formula; system; functional; remark; result
one Rh adatom at the triangular-microfaceted B step of the Ir(111) surface; -; transition-state theory on r2SCAN+rVV10; "this method missed its lab check on barriers; the program warned about an electronic state"; "k_terrace per path for hopping (T = 25 °C) 2e+08 s⁻¹; k_terrace per path for hopping (T = 100 °C) 1.3e+09 s⁻¹; k_terrace per path for hopping (T = 250 °C) 1.1e+10 s⁻¹; k_terrace per path for hopping (T = 400 °C) 3.5e+10 s⁻¹"
zinc(II) selenide; Pd interstitial; HSE; "a lower state may be missing; this method missed its lab check on levels"; "ZPL energy for electron capture by the +1 charge state 1.59 eV; relaxation energy for electron capture in charge state +1 0.49 eV; average vibrational quantum for electron capture by a centre of charge +1 17 meV; classical barrier height Eb for radiationless electron capture at defect charge +1 0.61 eV; emission maximum assuming radiative electron capture by a center of charge +1 1.10 eV; emission linewidth at 300 K for electron capture by the +1 charge state 0.38 eV"
hydroxylated α-cristobalite SiO₂(101) (single silanols, 4.9 OH/nm²); "reaction O-Si(OEt)3* + NH2 → O-Si(OEt)2(OCHMe)* + NH3 (hydrogen abstraction by a radical; following O-H* + Si(OEt)4 → O-Si(OEt)3* + EtOH; the grafted Si is bonded to one O of the surface), cell area 1.63 nm²"; r2SCAN+rVV10; no other adsorption site was searched; zero-point energy correction to the adsorption energy before reaction 0.03 eV
Cd-doped GaSb (F-43m, 6.25% of Ga sites substituted, 1.1×10²¹ cm⁻³); periodically repeated neutral impurity, at the pure host's r2SCAN+rVV10 lattice constants, SOC not included; HSE06 on r2SCAN geometries; not checked against measurements; "EV − EF 0.364 eV; E_CBM − EF 1.162 eV"
isolated slab with 8 metal-atom layers built from bulk ferroelectric Pca21 Hf₀.₅Zr₀.₅O₂ in the (001) orientation; 1 O²⁻ per 53 Å² in excess on the positive surface with an equal deficit on the negative surface, 1×2 cell, Hf and Zr occupying alternate planes, polar along c; r2SCAN+rVV10; not checked against measurements; "surface stress along the 5.04 Å cell edge (tensile positive) 0.25 N/m; tension-positive surface stress at right angles to the cell's 5.04 Å side 1.90 N/m; absolute in-plane shear surface stress parallel to the 5.04 Å cell edge 0.45 N/m"
P63mc 4H-SiC with 0.781% substitution of Si by Bi (3.8×10²⁰ cm⁻³); ordered neutral k-site dopants, 4 C neighbors, undoped-host lattice (r2SCAN), site sym. 3m, w/o SOC; TASK on r2SCAN geometries; "not checked against measurements; another form is close in energy, and other methods may prefer it"; "shift of the valence band maximum on doping, referenced to the host atomic cores -0.004 eV; retained spectral weight at the valence band maximum (VBM) 98 %; Bi character at the top of the valence band 0.5 %; VB edge exchange splitting (minority spin minus majority spin) 0.009 eV; shift of the conduction band minimum on doping, referenced to the host atomic cores 0.001 eV; unfolded spectral weight of the conduction band minimum 84 %"
the gas-phase silylation PtCl2(CO)2 + SiHCl3 → Pt(SiCl3)Cl(CO)2 + HCl; -; CCSD(T)//ωB97X-D3(BJ); "not checked against measurements; a lower saddle may exist; its basis overbinds saddles with such heavy atoms, so the barrier is probably too low"; TS enthalpy at 298 K relative to separated reactants (singlet pathway, step 1 of 2) 122.9 kJ mol⁻¹
amorphous In-Ga-Zn oxide (In:Ga:Zn = 1:1:2); "Zn atom (bonded to 4 O and 1 H; to 4 O without the defect; 1.87 Å from the defect) at an O vacancy with one H 2.1 Å away (charge -1; as H on metal; the missing O was bonded to 1 Ga and 3 Zn; the metals nearest to the vacant site are Ga at 1.5 Å, Zn at 1.7 Å, Zn at 1.8 Å, Zn at 2.0 Å and Zn at 3.3 Å)"; HSE06 on r2SCAN geometries; "such values missed their lab check; a learned potential made the glass; it may ionize in a larger cell; metals trap two of the electrons, and in HSE06 such forms are almost never as stable as charge +1"; ⁶⁷Zn quadrupolar coupling constant C_Q -11.8 MHz
2×1-reconstructed Si(001) with rebonded SB steps and no spectator adsorbates; "reaction SiH2CH3* → SiH2* + CH3* (decomposition of an adsorbed fragment; the group's CH3 moves to a surface Si atom that is two bonds from its site, and its Si atom bonds to a surface Si atom that is bonded to its site) at two neighbouring rebonded atoms at a step's foot (Si-SiH2CH3 and Si-H), 4.73 nm² supercell"; r2SCAN+rVV10; "a bare dimer is flat rather than buckled in some state; the steps were kept buckled, though a level form with spins is lower in some methods"; "interatomic distance of the newly created C-Si bond in the reaction product 1.88 Å; d(Si-Si) of the new bond, product 2.35 Å"
CHCCHCHCC* → CCHCHCC* + CH* step on Al-terminated D0₂₃ ZrAl₃(110); -; harmonic transition-state theory on rev-vdW-DF2; this method missed its lab check on barriers; "log10 of the forward rate constant in s⁻¹ at 200 °C 2.2; log10 of the forward rate constant in s⁻¹ at 300 °C 4.1; log10 of the forward rate constant in s⁻¹ at 400 °C 5.5; log10 kb (s⁻¹ per site, unit coverages) at 300 °C 4.2"
clean Ru(101̄0) surface; recoil ejection of Ru from the surface, Ru in the outermost position with 8 Ru–Ru bonds to the surface, given a kick 25° off the outward normal in a randomly chosen open azimuth, supercell area 0.92 nm², 0 K; r2SCAN+rVV10 on r2SCAN geometries; "the same calculation in r2SCAN missed its lab check on differences between elements' cohesive energies; r2SCAN probably overstates the slab's magnetism"; ΔE for removal of neutral Ru to infinity (all atoms frozen) 8.08 eV
anatase TiO2 with 1 Y for Ti and 1 V for Ti in 16 formula units; lowest arrangement found, stress-free, space group P1, the ideal anatase cell's axes a ≤ b, single domain at 0 K and fixed strain; GGA-PBEsol; "the same calculation in r2SCAN+rVV10 missed its lab check; the cell is polar, so this may be a frozen ferroelectric's response"; "smallest principal static dielectric constant εs,min 27.0; intermediate principal static relative permittivity 49.5; largest eigenvalue of the static dielectric tensor 60.8"